Calculated properties

tetragonal dicobalt boride in I4/mcm, Pd atom occupying a Co lattice site, Pd doping level: 25%; DFT-PBE; density of states within about 0.4 eV of the Fermi level: 1.056 states/eV per atom; spin polarisation near the Fermi level: -55.91 %; net spin moment of the cell: 3.326 μB; largest spin moment on one atom: 1.117 μB
tetragonal Ti5CoIn2N2 in I4/mmm, Zr atom occupying a Ti lattice site (site 2 of 2), Zr doping level: 5%; DFT-r2SCAN (remark: not the ground state); density of states within about 0.4 eV of the Fermi level: 0.707 states/eV per atom; spin polarisation near the Fermi level: -14.95 %; net spin moment of the cell: 10.6 μB; largest spin moment on one atom: 1.359 μB
PdTe2 in P-3m1, Mo substituting for Pd, under -1% of biaxial strain in the (0001) plane, 11.1% Mo; DFT-PBEsol; density of states within about 0.4 eV of the Fermi level: 0.508 states/eV per atom
orthorhombic KFe2S3 in Cmcm; BLYP (remark: doubtful); density of states within about 0.4 eV of the Fermi level: 0.602 states/eV per atom
W3Mo5N8 in P3m1; DFT-r2SCAN; density of states within about 0.4 eV of the Fermi level: 0.352 states/eV per atom
rhombohedral LuScSbBi in R3m, neutral Li interstitial defect, calculated in a cell of 28 atoms; DFT-PBE; density of states within about 0.4 eV of the Fermi level: 0.210 states/eV per atom
monoclinic Zr2Nb3Si2N3 in Cm; DFT-r2SCAN; density of states within about 0.4 eV of the Fermi level: 0.433 states/eV per atom
Pd2AuSn2 in P3m1; DFT-PBE (remark: doubtful); density of states within about 0.4 eV of the Fermi level: 0.316 states/eV per atom
rhombohedral V3MoO6 in R3; DFT-PBEsol; density of states within about 0.4 eV of the Fermi level: 0.475 states/eV per atom; spin polarisation near the Fermi level: 13.59 %; largest spin moment on one atom: 1.224 μB
Ta2Nb3N5 in P-6m2, neutral B interstitial, 40-atom cell; DFT-PBE; density of states within about 0.4 eV of the Fermi level: 0.170 states/eV per atom
cubic ThNi2 in Fd-3m; r2SCAN+rVV10; density of states within about 0.4 eV of the Fermi level: 0.964 states/eV per atom
rhombohedral ScTaC2 in R-3m, O atom occupying a C lattice site, 1-in-14 replacement; DFT-PBE; density of states within about 0.4 eV of the Fermi level: 0.154 states/eV per atom
cubic ordered Ba0.5Sr0.5 in Pm-3m; DFT-PBE; density of states within about 0.4 eV of the Fermi level: 1.519 states/eV per atom
hexagonal SrMg2 in P6_3/mmc, neutral vacancy on the Sr sublattice, calculated in a cell of 36 atoms; DFT-PBE; density of states within about 0.4 eV of the Fermi level: 0.688 states/eV per atom
ZrCuSiAs in P4/nmm, neutral Cu-on-As antisite, 32-atom cell; DFT (LDA); density of states within about 0.4 eV of the Fermi level: 0.237 states/eV per atom
cubic yttrium dialuminide in Fd-3m, neutral vacancy on the Al sublattice, calculated in a cell of 24 atoms; DFT-PBE (remark: doubtful); density of states within about 0.4 eV of the Fermi level: 0.618 states/eV per atom
monoclinic CSi3 in Pm, As atom occupying a Si lattice site (site 9 of 9), 1-in-18 replacement; DFT-r2SCAN; density of states within about 0.4 eV of the Fermi level: 0.143 states/eV per atom
trigonal Si3CSn2 in P3m1, Bi atom occupying a Si lattice site (next to 1 Si and 3 Sn), 1-in-12 replacement; DFT (LDA); density of states within about 0.4 eV of the Fermi level: 0.212 states/eV per atom
Hf2CN in P4/mmm; DFT-PBEsol (remark: doubtful); density of states within about 0.4 eV of the Fermi level: 0.231 states/eV per atom
rhombohedral tetratantalum hafnium pentacarbide in R-3m; DFT-r2SCAN; density of states within about 0.4 eV of the Fermi level: 0.272 states/eV per atom
SnCdSe2 in P4/mmm, Al substituting for Cd, 1 in 8; DFT (LDA); density of states within about 0.4 eV of the Fermi level: 0.187 states/eV per atom
tetragonal sodium zinc antimonide in P4/nmm; DFT (LDA); density of states within about 0.4 eV of the Fermi level: 0.122 states/eV per atom
HfMo2TiO8 in Pmmm; MS2; density of states within about 0.4 eV of the Fermi level: 0.280 states/eV per atom; spin polarisation near the Fermi level: 96.37 %; largest spin moment on one atom: 1.723 μB
Pd6TeSe5 in R32; DFT-PBEsol; density of states within about 0.4 eV of the Fermi level: 0.540 states/eV per atom; energy of mixing from PdSe and PdTe in the P63/mmc structure: 8.260 meV/atom